DFT results

r2SCAN+rVV10 run on LiBi3O8 (Immm), (101) surface finished: surface energy per unit area = 0.67 J m-2
HSE06 run on CsNdTe2 (P63/mmc, no. 194) (remark: 4f levels left out) finished: calculated minimum direct energy gap = 2.26 eV, calculated energy gap including spin-orbit interaction = 1.63 eV